Calculated properties

Calculations on diamond (carbon) with r2SCAN yield a unit cell dimension a of 3.560 Å. Experimentally, C (Fd-3m) has a = 3.567 Å (diamond, natural diamond).
With MACE-MPA-0 (machine-learned potential), we obtain for the (100) surface of VNbSe4 (Cmmm) (17.3 Å film) a surface energy γ of 0.19 J/m².
With r2SCAN, we obtain for a (11-20) slab of copper chromium diselenide (R3m, No. 160) (3.6 Å slab) a calculated electronic band gap of 0.00 eV.
With MACE-MPA-0+D3(BJ) (machine-learned potential), we obtain for LiBiCl₂Br₂ (Cmmm, No. 65) a formation energy from the elements of -1.36 eV atom⁻¹.